D03 Fe3Ge, (110) surface plane, 6.0 Å thick film by HSE → electronic density of states near the Fermi level (within about 0.2 eV) 0.316 states/eV per atom, maximum local spin moment 3.184 μB
Y3C2 (R-3m), (11-20) surface, 5.4 Å film by GGA-PBEsol → electronic density of states near the Fermi level (within about 0.2 eV) 0.437 states/eV per atom
AlLuSi (Cmcm) by optB88-vdW → electronic density of states near the Fermi level (within about 0.2 eV) 0.286 states/eV per atom
BiCa2Sb (R3m) by r²SCAN → electronic density of states near the Fermi level (within about 0.2 eV) 0.099 states/eV per atom